RPBE//r2SCAN+rVV10 gives the removal of one surface atom as Ti(g) on initially bare TiN(100), after replacing 2.8 N per nm² by 3 Cl each (0.71 nm² cell) (remark: not checked against measurements; a rebuilt layer, which a real surface needn't reach; an upper bound) a removal energy (at the easiest site found, with any ligands taken from the surface) of 6.25 eV.
rev-vdW-DF2//r2SCAN+rVV10 gives the removal of one surface atom as SiCl4(g) on NH2/NH-bearing a-Si3N4 + 3.4 HCl(ads)/nm² in a rearranged geometry (1.16 nm² slab cell) (remark: not checked against measurements; a rebuilt layer, which a real surface needn't reach; an upper bound; one patch of a glass that a learned potential made) a removal energy (at the easiest site found, with any ligands taken from the surface) of 4.37 eV.
rev-vdW-DF2//r2SCAN+rVV10 gives the removal of one surface atom as AlF3(g) on AlN(10-10), with one F on each top Al and one H on each top N, after adsorbing 2.2 HF per nm² (0.93 nm² slab cell) (remark: not checked against measurements; a rebuilt layer, which a real surface needn't reach; an upper bound) a removal energy (at the easiest site found, with any ligands taken from the surface) of 4.30 eV.
rev-vdW-DF2//r2SCAN+rVV10 gives the removal of one surface atom as PtI4(g) on initially bare Pt(111), after adsorbing 7.5 I per nm² (0.80 nm² cell) (remark: not checked against measurements; a rebuilt layer, which a real surface needn't reach; an upper bound) a removal energy (at the easiest site found, with any ligands taken from the surface) of 4.96 eV.
r2SCAN+rVV10 gives the removal of one surface atom as SiCl2(g) on Si(111) bearing one H per top Si atom, following adsorption of 2.6 HCl per nm² (1.15 nm² slab cell) (remark: not checked against measurements; a rebuilt layer, which a real surface needn't reach; an upper bound) a removal energy (at the easiest site found, with any ligands taken from the surface) of 2.05 eV.
RPBE//r2SCAN+rVV10 predicts that the removal of one surface atom as GaF3(g) on OH-terminated amorphous InGaZnO4 (restructured, HF uptake of 6.9 molecules nm⁻²) (1.16 nm² slab cell) (remark: not checked against measurements; a rebuilt layer, which a real surface needn't reach; an upper bound; one patch of a glass that a learned potential made) has a removal energy (at the easiest site found, with any ligands taken from the surface) of 2.26 eV.
RPBE//r2SCAN+rVV10 gives the removal of one surface atom as Cu(g) on initially bare Cu(111), after adsorbing 6.1 Br per nm² (0.66 nm² cell) (remark: not checked against measurements; an upper bound) a removal energy (at the easiest site found, with any ligands taken from the surface) of 3.30 eV.
RPBE//r2SCAN+rVV10 predicts that the removal of one surface atom as AlH(g) on H/Al(110) with 13.3 H atoms nm⁻² adsorbed on the originally clean surface (0.90 nm² slab cell) (remark: not checked against measurements; a rebuilt layer, which a real surface needn't reach; an upper bound) has a removal energy (at the easiest site found, with any ligands taken from the surface) of 2.63 eV.
rev-vdW-DF2//r2SCAN+rVV10 predicts that the removal of one surface atom as SiF(g) on Si0.5Ge0.5(100), with OH on each dimer's Si and H on its Ge, on alternate sides of the row, after replacing 1.6 OH per nm² by F (1.23 nm² slab cell) (remark: not checked against measurements; an upper bound; one random arrangement of the alloy) has a removal energy (at the easiest site found, with any ligands taken from the surface) of 5.04 eV.
r2SCAN+rVV10 predicts that the removal of one surface atom as AlBr3(g) on alpha-Al2O3 (0001) bearing 15.3 bridging OH per nm², with 5.1 OH per nm² replaced by Br (1.37 nm² slab cell) (remark: not checked against measurements; a rebuilt layer, which a real surface needn't reach; an upper bound) has a removal energy (at the easiest site found, with any ligands taken from the surface) of 3.26 eV.
rev-vdW-DF2//r2SCAN+rVV10 gives the removal of one surface atom as MoS(g) on initially bare Mo(110), after adsorbing 14.3 S per nm² (0.84 nm² cell) (remark: not checked against measurements; a rebuilt layer, which a real surface needn't reach; an upper bound) a removal energy (at the easiest site found, with any ligands taken from the surface) of 6.28 eV.
r2SCAN+rVV10 gives the removal of one surface atom as Ir(g) on initially bare Ir(100), after adsorbing 13.6 H per nm² (1.18 nm² cell) (remark: not checked against measurements; an upper bound) a removal energy (at the easiest site found, with any ligands taken from the surface) of 8.77 eV.
rev-vdW-DF2//r2SCAN+rVV10 predicts that the removal of one surface atom as Ni(g) on Cl/Ni(111) with 19.2 Cl atoms nm⁻² adsorbed on the originally clean surface (0.62 nm² slab cell) (remark: not checked against measurements; a lower structure may exist; a rebuilt layer, which a real surface needn't reach; an upper bound; its electronic state is in doubt) has a removal energy (at the easiest site found, with any ligands taken from the surface) of 4.31 eV.
r2SCAN+rVV10 gives the removal of one surface atom as MgBr2(g) on initially bare MgO(100), after adsorbing 5.7 HBr per nm² (1.41 nm² cell) (remark: not checked against measurements; a rebuilt layer, which a real surface needn't reach; an upper bound) a removal energy (at the easiest site found, with any ligands taken from the surface) of 2.87 eV.
RPBE//r2SCAN+rVV10 gives the removal of one surface atom as SiF4(g) on OH-terminated amorphous SiO2 (restructured, HF uptake of 5.5 molecules nm⁻²) (1.45 nm² slab cell) (remark: not checked against measurements; a rebuilt layer, which a real surface needn't reach; an upper bound; one patch of a glass that a learned potential made) a removal energy (at the easiest site found, with any ligands taken from the surface) of 2.26 eV.
r2SCAN+rVV10 predicts that the removal of one surface atom as AlF3(g) on RuAl(110) surface carrying 16.0 adsorbed fluorine atoms per nm², with no adsorbates beforehand (1.00 nm² slab cell) (remark: not checked against measurements; a rebuilt layer, which a real surface needn't reach; an upper bound; r2SCAN+rVV10's magnetism here may be an artefact) has a removal energy (at the easiest site found, with any ligands taken from the surface) of 2.88 eV.